[the study of a defect in HSE06 (with r²SCAN's lattice and size correction)] CuInSnSe4 [I-4], interstitial Al: deepest defect transition level measured from the nearer of the VBM and CBM (HSE06) = 0.62 eV
[the study of a defect in HSE06 (with r²SCAN's lattice and size correction)] pseudobrookite-type magnesium dititanate, vanadium-on-Mg substitution: deepest defect transition level measured from the nearer of the VBM and CBM (HSE06) = 2.11 eV
[a hydrogen-like model (on r²SCAN's band mass)] HoKO₂ [R3̄m], F-on-O substitution (remark: a hydrogen-like estimate; 4f levels left out): deepest defect transition level measured from the nearer of the VBM and CBM (HSE06) = 0.05 eV, impurity donor depth below the bottom of the conduction band with the HSE06 hybrid functional = 0.05 eV
[a hydrogen-like model (on r²SCAN+rVV10's band mass)] ordered MgSe₀.₇₅S₀.₂₅ [R3m], Br-on-Se substitution (remark: a hydrogen-like estimate): deepest defect transition level measured from the nearer of the VBM and CBM (HSE06) = 0.07 eV, impurity donor depth below the bottom of the conduction band with the HSE06 hybrid functional = 0.07 eV
[the study of a defect in HSE06 (in r²SCAN's lattice)] wurtzite ZnO [P63mc], Cr on Zn's site: deepest defect transition level measured from the nearer of the VBM and CBM (HSE06) = 1.12 eV
[a hydrogen-like model (on r²SCAN's band mass)] ordered Ga₀.₇₅Al₀.₂₅P [P4̄3m], S-on-P substitution (remark: a hydrogen-like estimate): deepest defect transition level measured from the nearer of the VBM and CBM (HSE06) = 0.04 eV, S donor level below the conduction band minimum (HSE06) = 0.04 eV
[a hydrogen-like model (on r²SCAN's band mass)] ScY₅N₆ [C2/m], Hf-on-Y substitution (remark: a hydrogen-like estimate): deepest defect transition level measured from the nearer of the VBM and CBM (HSE06) = 0.00 eV, Hf donor level below the conduction band minimum (HSE06) = 0.00 eV
[the study of a defect in HSE06 (with r²SCAN's lattice and size correction)] tetragonal barium metatitanate, Cu-on-Ti substitution: deepest defect transition level measured from the nearer of the VBM and CBM (HSE06) = 0.59 eV